aqueous conversion of [Co(NH2OH)3(H2O)3]²⁺ (octahedral, quartet, ligand bound by 1 O on N and 2 amine N, protonated at O on N ×2 and amine N) to [Co(NH2OH)3(H2O)3]²⁺ (octahedral, quartet, ligand bound by 2 O on N and 1 amine N, protonated at O on N and amine N ×2), ligand, in any protonation state: hydroxylamine
functional: LC-ωPBE-D3(BJ)/SMD//B3LYP-D4 with no outer waters
remark: not checked against measurements
Gibbs energy change under standard-state conditions at 25 °C: 8.0 kJ mol⁻¹

aqueous conversion of [Ba(H2SiO4)(H2O)8] (distorted capped square antiprismatic, singlet, ligand bound by 1 O, protonated at O ×2) to [Ba(H3SiO4)(OH)(H2O)6] (dodecahedral, singlet, ligand bound by 1 O, protonated at O ×3), balanced by liquid water; ligand, in any protonation state: silicate
functional: r²SCAN-D4/SMD//B3LYP-D4 with no outer waters
remark: not checked against measurements
Gibbs energy change under standard-state conditions at 25 °C: 0.7 kJ mol⁻¹

aqueous conversion of [Zr(C6H5O7)(OH)2(H2O)2]⁻ (capped octahedral, singlet, ligand bound by 1 alcohol O and 2 carboxyl O, protonated at carboxyl O) to [Zr(C6H5O7)(OH)2(H2O)]⁻ (octahedral, singlet, ligand bound by 1 alcohol OH and 2 carboxyl O, protonated at coordinated alcohol O), balanced by liquid water; ligand, in any protonation state: citrate
functional: PBE0-D3(BJ)/SMD//B3LYP-D4 with no outer waters
remark: not checked against measurements
Gibbs energy change under standard-state conditions at 25 °C: -10.2 kJ mol⁻¹

aqueous conversion of [MoOCl2(OH)3]²⁻ (octahedral, doublet) to [MoO2Cl2(OH)]²⁻ (trigonal bipyramidal, doublet), balanced with H2O(l)
functional: ωB97M-V/SMD//B3LYP-D4 with 12 explicit outer waters and a learned potential's vibrations
remark: not checked against measurements; unsure by about 10 kJ/mol
Gibbs energy change under standard-state conditions at 25 °C: 14.0 kJ mol⁻¹